DFT results

HSEsol gives CN(010) surface in Pnnm, No. 58 (10.6 Å film) (remark: doubtful) a work function φ of 4.31 eV.
DFT-PBEsol gives the (010) face of scrutinyite (lead dioxide) (8.9 Å film) a conduction band minimum below the vacuum level of 7.01 eV.
r²SCAN+rVV10 gives Ge$_{2}$NiPtTi$_{2}$ in P$\bar{4}$m2, No. 115 a calculated energy gap of 0.43 eV.
DFT-HSE06 predicts that Cl substituting for S (3-fold site) in LaCr6S8 in R-3 (1 in 16) has an energy of substitution of -0.55 eV.
AM05 predicts that ordered Zn$_{0.5}$Cd$_{0.5}$GePAs in C2, No. 5 (remark: doubtful: it includes the strain energy of another functional's geometry) has a formation energy referenced to the C2 phases of CdGePAs and ZnGePAs of 9.065 meV/atom.
DFT-PBEsol gives the Cu$_{\mathrm{Ir}}$ defect (site 3 of 3) in CoIr$_{2}$W in Amm2, No. 38 (1 in 16) a DOS within ~0.4 eV of E$_{F}$ of 0.708 states/eV per atom, a spin polarisation of the electronic states near the Fermi level of 0.52 % and a maximum atom-resolved spin moment of 0.560 μ_B.
DFT-HSE06 gives the V$_{\mathrm{Ru}}$[0] defect in Al$_{4}$Rh$_{3}$Ru in Pmmm, No. 47 (32-atom cell, from the pure elements) (remark: doubtful: it includes the strain energy of another functional's geometry) a formation energy E$_{f}$ of 2.65 eV.
DFT-r2SCAN predicts that S$_{2}$SnSr(010) surface in Cm, No. 8 (8.8 Å film) has a conduction band minimum below the vacuum level of 2.56 eV.